DFT results

r2SCAN meta-GGA run on tetragonal ZnHg2Cd2S5 (I-4m2), As_S (next to 2 Hg and 2 Zn), with 20% arsenic (remark: doubtful) finished: net spin moment of the cell = 0.311 μB, largest spin moment on one atom = 0.141 μB
DFT (PBEsol) run on monoclinic Ni5Cu2 (C2/m) finished: formation energy = 0.0 eV/atom